Crystal	Symmetry	System	Method	Density of states within about 0.4 eV of the Fermi level [states/eV per atom]
Hf3ZrRh2	P4mm	W substituting for Zr, 1 in 4	PBEsol	0.708
ZrGa₂Al	I4̄m2, No. 119	neutral Ga-on-Al antisite (Ga_Al), 36-atom host supercell	PBEsol	0.307